First-principles data

Substitutional Al on the Ge site in a sheet of germanium(II) selenide (Al doping level: 6.25%) was studied in DFT-r2SCAN (remark: doubtful), where its E$_{vac}$ − E$_{VBM}$ equals 4.93 eV.